Computed values

## intermetallic Ta5Co (P4/mmm, tetragonal)
r2SCAN-L results
DOS within ~0.2 eV of EF: 0.987 states/eV per atom

## Ge5Si4C (Imm2, orthorhombic)
r²SCAN results
DOS within ~0.2 eV of EF: 0.058 states/eV per atom

## Zr2TaTe6 (zirconium tantalum telluride) (C2/m, monoclinic)
r2SCAN+rVV10 results
DOS within ~0.2 eV of EF: 0.432 states/eV per atom

## intermetallic MnPt3 (P4/mmm, tetragonal)
WC results
remark: not the ground state
DOS within ~0.2 eV of EF: 1.133 states/eV per atom
average Fermi velocity: 3.906 10⁵ m/s
spin polarisation of the electronic states near the Fermi level: 39.88 %
maximum local spin moment: 3.306 μB
orbital magnetic moment of the most magnetic element: 0.085 μB
experiment: MnPt3 (phase not stated): ordered moment = 3.6 μB (for Mn, 77 K, atomically ordered)

## V5ZnC2 (Immm)
HSEsol results
DOS within ~0.2 eV of EF: 0.344 states/eV per atom

## Ca6Mg2CN (P4/mmm, tetragonal), at 2 GPa
r²SCAN results
DOS within ~0.2 eV of EF: 0.837 states/eV per atom

## intermetallic NbTa2Fe3 (P4/mmm, tetragonal)
LDA results
DOS within ~0.2 eV of EF: 0.891 states/eV per atom
spin polarisation of the electronic states near the Fermi level: 62.36 %
maximum local spin moment: 1.060 μB

## MoTi2NbN4 (molybdenum titanium niobium nitride) (R3m, rhombohedral)
TPSS results
DOS within ~0.2 eV of EF: 0.470 states/eV per atom

## UNi2Si2 (uranium nickel silicide) (P4/nmm, tetragonal)
PBEsol+SOC results
remark: not the ground state; doubtful
DOS within ~0.2 eV of EF: 1.602 states/eV per atom
maximum local spin moment: 1.091 μB
maximum absolute local orbital moment: 1.762 μB

## TaMo3Rh2Co2 (Fmm2)
r2SCAN+rVV10 results
DOS within ~0.2 eV of EF: 0.703 states/eV per atom

## intermetallic Ta5Nb2 (I4/mmm, tetragonal), -4.5% biaxial strain in the (001) plane
LDA results
remark: doubtful: the average over energy may be far from the value at the Fermi level itself, and can even change the other way
DOS within ~0.2 eV of EF: 1.359 states/eV per atom

## Hf3InO (Cmcm)
SCAN+rVV10 results
DOS within ~0.2 eV of EF: 0.442 states/eV per atom

## TaAgCu (P4/nmm), -1% uniaxial strain along [100]
optB88-vdW results
DOS within ~0.2 eV of EF: 0.390 states/eV per atom
E_strained − E_unstrained: 0.783 meV atom⁻¹
tension-positive uniaxial stress: -1.896 GPa

## Sc4AsS4 (C2/m, monoclinic)
r²SCAN results
DOS within ~0.2 eV of EF: 0.260 states/eV per atom

## Ga4BN4As (R3m, rhombohedral), at 1 GPa
LDA results
DOS within ~0.2 eV of EF: 0.120 states/eV per atom

## Sr2WTiO6 (strontium tungsten titanium oxide) (C2/m, monoclinic), -2.4% uniaxial strain along [100]
HISS results
DOS within ~0.2 eV of EF: 0.246 states/eV per atom
E_strained − E_unstrained: 4.952 meV atom⁻¹
tension-positive uniaxial stress: -5.725 GPa

## Hf3RuC2N2 (R-3m, rhombohedral), on the lattice of Hf3TaC2N2
GGA-PBEsol results
DOS within ~0.2 eV of EF: 0.406 states/eV per atom

## B2 NiTi (Pm-3m, cubic), at 4 GPa
TPSS results
DOS within ~0.2 eV of EF: 1.354 states/eV per atom
average Fermi velocity: 3.499 10⁵ m/s

## Ca6Mg2N (Fm-3m)
BEEF-vdW results
DOS within ~0.2 eV of EF: 0.877 states/eV per atom

## intermetallic Sc2IrAgAl4 (Amm2, orthorhombic), -0.5% biaxial strain in the (010) plane
LDA results
DOS within ~0.2 eV of EF: 0.464 states/eV per atom

## intermetallic V4CrCo3 (P4/mmm, tetragonal), +2% biaxial strain in the (001) plane
GGA-PBEsol results
DOS within ~0.2 eV of EF: 1.061 states/eV per atom
spin polarisation of the electronic states near the Fermi level: 46.97 %
maximum local spin moment: 1.170 μB
half-trace of the in-plane stress tensor (compression negative): 5.869 GPa

## Ta2MoS5Se (Cm), +3% shear strain between [100] and [010]
rVV10 results
DOS within ~0.2 eV of EF: 0.656 states/eV per atom
E_strained − E_unstrained: 3.530 meV atom⁻¹
shear component of the stress tensor: 1.900 GPa

## intermetallic PtAuPb2 (Pmma, orthorhombic)
GGA-PBEsol results
remark: doubtful: it relaxed to a cell whose proportions differ from the given one's by over 8%
DOS within ~0.2 eV of EF: 0.445 states/eV per atom
energy relative to the P-3m1 phase: 33.81 meV atom⁻¹

## BaWAs3 (barium tungsten arsenide) (C2/m, monoclinic)
GGA-PBEsol results
DOS within ~0.2 eV of EF: 0.421 states/eV per atom